We ran r²SCAN+rVV10 on a cubic ZrRu(100)/tetragonal RuIn<sub>3</sub>(100) junction and found that its d<sub>min</sub> (film–substrate) is 2.70 Å and its dipole potential step across the interface is -0.29 eV.
When a NaCl-type InTe(110)/rhombohedral LaAlO<sub>3</sub>(10-14) junction is calculated with r²SCAN+rVV10 (remark: this method failed a lab check: work of separation), the work per unit area to separate the interface into two free surfaces is 0.57 J/m2.
We ran r²SCAN with HSE06 band edges on TaNi<sub>2</sub>/β-Ga<sub>2</sub>O<sub>3</sub>(100) (remark: this method failed its lab check) and found that its n-type SBH is 0.36 eV and its p-type SBH is 3.82 eV.
When an antifluorite Ir<sub>2</sub>P(110)/hexagonal AlN(11-20) junction is calculated with r²SCAN+rVV10, the d<sub>min</sub> (film–substrate) is 2.11 Å and the dipole potential step across the interface is 0.95 eV.
We ran r²SCAN+rVV10 on a 3C-Ag(100)/trigonal ThCu<sub>2</sub>P<sub>2</sub>(0001) junction and found that its d<sub>min</sub> (film–substrate) is 2.53 Å and its dipole potential step across the interface is -0.14 eV.
When an Ir(001)/YAlO<sub>3</sub>(100) stack is calculated with r²SCAN+rVV10 (remark: this method failed a lab check: a work of adhesion's change between two substrates), the reversible work per unit area to separate the interface into two free surfaces is 1.66 J/m2, the work of adhesion W<sub>ad</sub> (at most 2γ_metal) is 1.66 J/m2 and the Young's contact angle is 122 degrees.
When crystalline Mo3Tc on amorphous ZrO2 with 7 O/nm² between them is calculated with r2SCAN (remark: a learned potential made the glass), the vacuum WF of the gate electrode with the dielectric removed is 5.500 eV and the unrelaxed work of separation is 2.510 J/m2.
When NbH<sub>2</sub>/ZnTe(001) is calculated with r2SCAN, the interfacial energy per unit area (γ<sub>int</sub>) is 1.42 J/m2.
We ran r2SCAN on the Hf<sub>0.7</sub>Ta<sub>0.3</sub>O<sub>2.15</sub>/4H-SiC interface (remark: a learned potential made the glass) and found that its gate insulator density ρ<sub>ins</sub> is 8.324 g/cc and its ε<sub>∞</sub> of the gate dielectric is 4.123.
We ran r²SCAN with HSE06 band edges on CoGa/Cd<sub>2</sub>SeTe(001) (remark: this method failed a lab check: a barrier's change between two contacts on one III–V crystal; this method failed a lab check: a barrier's change between two nitrides or other such compounds on Si or Ge) and found that its n-type SBH is -0.26 eV and its p-type SBH is 1.36 eV.
When YGa<sub>6</sub>/H-terminated diamond(001) is calculated with r2SCAN, the interfacial energy per unit area (γ<sub>int</sub>) is 1.58 J/m2.
We ran r²SCAN with HSE06 band edges on Ga/SiGe(110) (remark: this method failed a lab check: a barrier's change between two contacts on one III–V crystal; this method failed a lab check: a barrier's change between two nitrides or other such compounds on Si or Ge) and found that its n-type SBH is 0.85 eV and its p-type SBH is 0.18 eV.
We ran r²SCAN+rVV10 on P21/m Ir4Si5(001) on P4/nmm BaHfN2(001) (remark: this method failed a lab check: work of separation) and found that its work per unit area to separate the interface into two free surfaces is 1.90 J/m2.
When GaAs/In0.25Ga0.75As on GaAs(001) is calculated with HSE06 + spin-orbit coupling, the conduction-band edge of the second layer above that of the first layer is -0.244 eV, the valence-band edge of the first layer above that of the second layer is -0.110 eV, the calculated bandgap of the first layer is 1.304 eV and the calculated bandgap of the second layer is 0.950 eV.
When the Ga<sub>0.875</sub>Al<sub>0.125</sub>N–Ga<sub>0.3125</sub>Al<sub>0.6875</sub>N heterointerface, strained to GaN (0001) is calculated with HSE06 + spin-orbit coupling, the conduction-band edge of the second layer above that of the first layer is 0.683 eV, the calculated bandgap of the first layer is 3.466 eV and the calculated bandgap of the second layer is 4.447 eV.
When ZrVSi on AlGaN2(0001) is calculated with r2SCAN, the interfacial energy per unit area (γ<sub>int</sub>) is 0.79 J/m2.
We ran r²SCAN+rVV10 on a Pd(001)/SrHfO<sub>3</sub>(001) stack (remark: this method failed a lab check: a work of adhesion's change between two substrates) and found that its reversible work per unit area to separate the interface into two free surfaces is 1.50 J/m2, its work of adhesion W<sub>ad</sub> (at most 2γ_metal) is 1.50 J/m2 and its Young's contact angle is 106 degrees.
We ran r²SCAN+rVV10 on an antifluorite Rh<sub>2</sub>P(111)/trigonal Ni<sub>2</sub>In<sub>3</sub>(0001) junction and found that its work per unit area to separate the interface into two free surfaces is 2.04 J/m2, its d<sub>min</sub> (film–substrate) is 2.47 Å and its work function difference (film minus the substrate) is 0.31 eV.
When a TaN(10-11) [P-62m]/cubic HoTl(100) junction is calculated with r²SCAN+rVV10, the work per unit area to separate the interface into two free surfaces is 3.30 J/m2, the d<sub>min</sub> (film–substrate) is 2.34 Å and the work function difference (film minus the substrate) is 0.58 eV.
When P31c Si3N4(10-10) on F-43m ZnS(110) is calculated with r²SCAN+rVV10, the work per unit area to separate the interface into two free surfaces is 1.74 J/m2, the d<sub>min</sub> (film–substrate) is 1.98 Å and the dipole potential step across the interface is -0.94 eV.
When a rhombohedral LiPb(11-20)/orthorhombic Ca<sub>3</sub>VN<sub>3</sub>(100) junction is calculated with r²SCAN+rVV10 (remark: this method failed a lab check: work of separation), the work per unit area to separate the interface into two free surfaces is 0.77 J/m2.
When S_Si substitutional defect at the C54 TiSi<sub>2</sub>(311)/Si(111) interface (1.3×10¹⁴/cm²) is calculated with HSE06 (remark: a lone dopant may differ; an idealized interface; the same calculation in r2SCAN failed its lab check), the n-type Schottky barrier height is 0.39 eV and the p-type Schottky barrier height is 0.76 eV.
We ran r2SCAN on Ru3Ni on amorphous HfO2 (remark: a learned potential made the glass; this method failed a lab check: effective work function on HfO₂) and found that its Φ<sub>m</sub>,eff is 4.394 eV.
We ran HSE06 on TiSi(001)/Si(111) interface with W substituted for Ti (1.95×10¹⁴/cm²) (remark: the contact is strongly strained; an idealized interface; the same calculation in r2SCAN failed its lab check) and found that its dopant energy at the interface relative to that in bulk TiSi is -0.26 eV.